Calculated properties

At the B3LYP-D4/C-PCM with no outer waters level, C2H4N3⁺(aq) (singlet, protonated at ring N ×2; ligand, in any protonation state: 1,2,3-triazole) shows a highest harmonic wavenumber of 3542 cm-1.

According to ωB97M-V//ωB97X-D3(BJ), the gas-phase dissociation Ga(OiPr)2⁻ → Ga(OiPr) + OiPr⁻ (remark: not checked against measurements) has a dissociation energy at 0 K of 2.14 eV.

According to DFT-r2SCAN, monoclinic P21/c ZrO2 doped with 6.25% Ti on the cation sites (clamped to the polar phase's (001) plane at +1% biaxial strain, in its own lowest orientation, one quasi-random Zr30Ti2O64 cell) (remark: not checked against measurements) has a mean static permittivity (at fixed strain) of 22.6, a static permittivity normal to the film (at fixed strain, with its long axis along the film's normal and its twofold axis in the film's plane) of 18.3, a mean optical permittivity of 4.99, a lowest principal static permittivity (at fixed strain) of 17.7, a middle principal static permittivity (at fixed strain) of 24.9 and a highest principal static permittivity (at fixed strain) of 25.1.

According to DFT-HSE06, a vacancy of O next to a vacancy of O in HfO2 (Pca21) (charge -1, spin 1/2, on the O site with 4 Hf at a mean 2.18 Å and the O site with 4 Hf at a mean 2.18 Å, about C1 symmetry) (remark: this charge is never the stable one; the electron may be partly the host's own) has a net spin on all the Hf atoms of 0.72 electrons and a net spin on all the O atoms of 0.28 electrons.